compound  space group  system  functional  remark  result
Al6NiCo3Ru2  Pmmm  neutral nickel-on-ruthenium antisite, 24-atom cell, from the pure elements  PBEsol  -  formation energy E_f -0.02 eV
NiAgK2Br6  R-3  (10-10)-oriented surface, 6.3 Å film  LDA  -  largest on-site spin moment 1.400 μB
NiIrScMg  F-43m  (1 1 0)-oriented surface, 11.0 Å film  HSE06  -  work function 3.90 eV
Sn2AlNb5  I4/mcm  -  PBEsol  -  DOS near EF (about ±0.4 eV) 0.637 states/eV per atom
PtSnHfS6  P312  sheet, 4 layers  r2SCAN+rVV10  doubtful: the cell may not be fully relaxed  computed band gap Eg 1.69 eV
Ni4CaSi2  P4_2/mnm  (0 0 1)-oriented surface, 9.0 Å film  WC  doubtful: it includes the strain energy of another functional's geometry  surface formation energy 2.05 J/m^2
CoIrLaP2  I-4m2  -  r2SCAN  -  DOS near EF (about ±0.4 eV) 0.595 states/eV per atom
IrCa4O6  R-3c  magnesium atom occupying a calcium lattice site (6-fold site), 1 in 16  LDA  doubtful: it includes the strain energy of another functional's geometry  substitution energy E_sub 0.93 eV
CdPb2S3  Imm2  -  PBEsol  -  heat of formation -0.54 eV/atom
VPt3  Pm-3m  Mn substituting for V, 1 in 8  PBEsol  -  substitution energy E_sub 0.12 eV
Ti2SSe2Te  Pm  -  r2SCAN+D3(BJ)  -  atomic volume 22.8 Å³ per atom
potassium chromite  P6_3/mmc  (11-20)-oriented surface, 4.6 Å film  HSEsol  not the ground state  electron affinity (EA) 1.19 eV